DFT results

Formula & Symmetry & Case & Theory & Cubic-to-harmonic force ratio in percent at classical thermal displacements & Percentage contribution of four-phonon processes to the scattering of heat-carrying phonons & off-diagonal contribution to lattice thermal conductivity in percent \\
\hline
corundum-type lutetium(III) sulfide & - & T = 600 K & r2SCAN & 26 & 11 & 6 \\
orthorhombic SrScO(BO3) & Pnma & T = 600 K & r2SCAN & 20 & 16 & 20 \\
hexagonal BaGa4O7 & P63/m & T = 300 K & r2SCAN & 16 & 6 & 7 \\
MgMnV(PO4)2F2 & P-1 & at 300 K & r2SCAN+U & 14 & 14 & 9 \\
monoclinic strontium gallate & P21/c & T = 300 K & r2SCAN & 17 & 18 & 35 \\
monoclinic tantalum triselenide & P21/m & T = 300 K & r2SCAN+rVV10 & 14 & 4 & 3 \\
rhombohedral Au3AsS3 & R3c & T = 600 K & r2SCAN & 28 & 46 & 32 \\
olivine-type Ca2SiSe4 & - & T = 600 K & r2SCAN+rVV10 & 27 & 18 & 21 \\
Ruddlesden-Popper strontium orthotitanate & I4/mmm & T = 300 K & r2SCAN & 14 & 11 & 8 \\
monoclinic NiPt2Se6 & C2/m & T = 600 K & r2SCAN+rVV10 & 22 & 11 & 1 \\
triclinic Mn2WSe4 & P1 & T = 300 K & r2SCAN & 19 & 3 & 3 \\
CuInSiS4 & I-4 & at 600 K & r2SCAN & 26 & 27 & 4 \\
triclinic In4Sn3O12 & P1 & T = 300 K & r2SCAN & 14 & 20 & 19 \\
triclinic Tb2Cu(SO4)2(TeO3)2 & P-1 & T = 300 K & r2SCAN & 13 & 18 & 12 \\
monoclinic MnAsS4 & C2/m & T = 300 K & r2SCAN+rVV10 & 16 & 5 & 1 \\
monoclinic Ca3Zr2SnN6 & C2/m & T = 300 K & r2SCAN & 13 & 7 & 7 \\